Q: What does PBE give for K7NaO4 (space group No. 215)?
A: The effective mass of electrons is 0.39 m0.

Task: estimate the WC result for GaBP2 (space group No. 156) (remark: doubtful: the gap is so narrow that the bands may be inverted).
Answer: effective mass of electrons 0.32 m0

Task: estimate the PBE result for rock-salt MgS (space group Fm-3m).
Answer: effective mass of electrons 0.34 m0

Task: estimate the r2SCAN result for CsAu3Te2 (space group No. 164).
Answer: effective mass of electrons 0.31 m0